First-principles data

Crystal & System & Functional & Remark & Decadic logarithm of the uptake rate ratio r(Mo(110))/r(SiO2) at 250 °C \\
\hline
clean Mo(110) surface versus an a-SiO2 surface with 4.1 OH groups per nm² & initial uptake of MoO2Cl2 after the inhibitor bis(dimethylamino)dimethylsilane (100 Pa; a layer with a one-molecule gap in each cell wherever it stays), precursor supplied at 10 Pa & transition-state theory on optB88-vdW//r²SCAN+rVV10 (no better than guessing on published processes) & r2SCAN+rVV10 missed its lab check on sticking probabilities; first steps on ideal surfaces, not a film's selectivity; one patch of a glass that a learned potential made; the slab has a lower form; this approach missed its lab check on selectivity; uptake on Mo(110) is rough & 5.6 \\